{"compound": "CsSm(SeO3)2", "space_group": "C2/c", "method": "DFT-r2SCAN", "hole mass (at 3° from a) [m_e]": 1.6, "hole mass (along b) [m_e]": 5.6, "hole mass (at 3° from the normal to the ab plane) [m_e]": 23}
{"compound": "Ba6Si2O", "space_group": "P21/c", "method": "DFT-r2SCAN", "hole mass (at 23° from [101]) [m_e]": 1.1, "hole mass (along b) [m_e]": 3.0, "hole mass (at 13° from [10−1]) [m_e]": 3.0}